At the rev-vdW-DF2 level, the (0001) tin ditelluride surface (P-3m1, No. 164) shows a surface energy of 0.28 J/m².
At the r²SCAN+U level, the (40-3) CuNi4O5 surface (C2/m, No. 12) shows a surface energy of 1.04 J/m².
At the r²SCAN+rVV10 level, the (100) W3Te2Se4 surface (C2/m, No. 12) shows a surface energy of 0.16 J/m².
According to r²SCAN+rVV10, the (100) Gd3NTe3 surface (Pnma, No. 62) has a surface energy of 0.34 J/m².